With DFT-r2SCAN, we obtain for cubic Ti₆PtSb in Pm3̄, No. 200 (spin polarization neglected) a density of 7.53 g/cm³, a cohesive energy of 5.10 eV/atom and a states at Fermi level of 0.756 per eV per atom.
With RPBE, we obtain for the (010) surface of EuCuGa2 in Cmcm (remark: on (010), C next to Eu, H to Eu and Ga) a barrier to splitting gaseous CH4 in RPBE of 1.10 eV, a transition-state energy for splitting CH4 in RPBE of 1.10 eV and an energy of CH4's fragments side by side in RPBE of 0.59 eV.
With the study of adsorption in HSE06 (starting from r2SCAN+rVV10's structures), we obtain for rhombohedral Rb₄AuS(0001) surface in R3̄m, No. 166 an adsorption energy of CO by HSE06 of -0.11 eV.
Calculations on triclinic Li₃Ni₅O₁₀(011̄) surface in P1, No. 1 with r2SCAN+U+rVV10 yield a surface energy of 0.8 J/m2.